Computed values

Crystal; Space group; Case; Theory; Calculated band gap [eV]
tetragonal Sr2Pd (100) surface; I4/mcm; d_slab = 11.1 Å; r²SCAN+D3(BJ)-ATM; 0.0
orthorhombic Nb5Au; Cmmm; -; HSE06; 0.0
orthorhombic HfZr2PtAu2Al3; Amm2; -; r²SCAN-L; 0.0
monoclinic Ta4Se7S; Cm; -; r²SCAN+D3(BJ); 0.0
HfTi2GeO8; Immm; (001) surface, 9.8 Å film; HSE06; 3.1
SrSnF6; P312; -; HSE06; 8.0
Ca2MgRh3; -; (10-10) film, about 10 Å thick (on the ordered crystal's own axes), with La for the outermost Ca; HISS; 0.0
hexagonal BaSrAg8Zn2; P-6m2; -; optPBE-vdW; 0.0